DFT results

## Ba₂FeRuO₆ in Fm3̄m, at T = 600 K
r2SCAN+U results
median free path ℓ of the phonons that carry heat: 6.3 nm
thermal-conductivity-weighted median phonon group velocity: 3.1 km s⁻¹
τ_median of heat-conducting phonons: 2.5 ps

## Ba(H₂PO₂)₂ in Ccce, hole-type charge carriers
r2SCAN + spin-orbit coupling results
Seebeck coefficient at 900 K and a carrier concentration of 1e+18 cm⁻³: 742 μV K⁻¹
Seebeck coefficient at 900 K and a carrier concentration of 1e+19 cm⁻³: 544 μV K⁻¹
Seebeck coefficient at 900 K and a carrier concentration of 1e+20 cm⁻³: 346 μV K⁻¹
Seebeck coefficient at 900 K and a carrier concentration of 1e+21 cm⁻³: 158 μV K⁻¹